Simulation summary

r2SCAN gives MgHg2ZnTe4 (P-4m2) a volume of 33.2 Å³ per atom. PBEsol gives ordered Hf0.5Ti0.5GeO4 (#44) a volume of 10.5 Å³ per atom. LDA gives TiPtPb (#216) a volume of 19.8 Å³ per atom. SevenNet-l3i5 (machine-learned potential) predicts that PdCoFe4 (#123) (remark: doubtful: it relaxed to a cell whose proportions differ from the given one's by over 8%) has a volume of 12.2 Å³ per atom. LDA gives 1T-vanadium disulfide (at a pressure of 4.5 GPa) a volume of 14.6 Å³ per atom. PBEsol gives Rh4Ru5 (#139) a volume of 13.4 Å³ per atom. r2SCAN+D3(BJ)-ATM predicts that Y4CGa2 (#139) has a volume of 23.8 Å³ per atom. PBEsol predicts that Cs2RhF5 (#123) has a volume of 21.4 Å³ per atom.